{"compound": "zinc-blende GaP", "space_group": "F-43m", "system": "C on Ga's site", "method": "r2SCAN with HSE06 band edges", "remark": "this method missed its lab check", "(+/0) level relative to the valence band maximum [eV]": 1.01, "(+/0) level's depth below the conduction band minimum [eV]": 1.25, "(0/−) level relative to the valence band maximum [eV]": 1.38, "(0/−) level's depth below the conduction band minimum [eV]": 0.88, "observed": "GaP (F-43m): defect level above the valence band = 0.054 eV (for C, acceptor)"}
{"compound": "interstitial O in amorphous InGaZnO4", "system": "at a site where it rests at charge 0 as a peroxide ion, with O bonded to Ga at 1.91 Å, In at 2.63 Å, and O bonded to In at 2.17 Å, In at 2.24 Å", "method": "DFT (r2SCAN)", "remark": "a learned potential made the glass; not checked against measurements, and a related check on crystals missed; one site in one model; includes a lasting rearrangement of the glass", "(0/2−) level relative to the valence band maximum [eV]": 0.49}
{"compound": "zinc-blende SiGe", "space_group": "F-43m", "system": "Hg on Si's site, an ordered alloy, in its lowest form at each charge", "method": "DFT (r2SCAN)", "remark": "not checked against measurements", "(−/2−) level relative to the valence band maximum [eV]": 0.48, "pressure coefficient of ε(-1/-2) − E_V [meV/GPa]": 3, "pressure coefficient of the (-1/-2) transition level relative to the conduction band, as depth below the CBM [meV/GPa]": -20}
{"compound": "interstitial Mo in amorphous SiBCN containing 8% H", "system": "energetically preferred site of each cell, arithmetic mean over cells", "method": "DFT (r2SCAN)", "remark": "not checked against measurements; the glass is a bond-switching model; the guest binds to a flaw of the glass in some cells", "(+/0) level relative to the valence band maximum [eV]": 0.65}